Calculated properties

When GaPt2Ba [Pmmn, No. 59] is calculated with DFT-r2SCAN, the rigidity modulus is 23.9 GPa, the Young's modulus is 64.1 GPa, the Poisson coefficient is 0.34, the D_calc is 10.4 g cm⁻³, the bulk modulus B is 67.4 GPa and the universal anisotropic index is 1.2.